PAt3 (R-3, No. 148) by vdW-DF2 (remark: doubtful: it relaxed to a cell whose proportions differ from the given one's by over 8%) => frequency of the lowest Γ-point optical mode (negative values denote imaginary frequencies) 18.20 cm^-1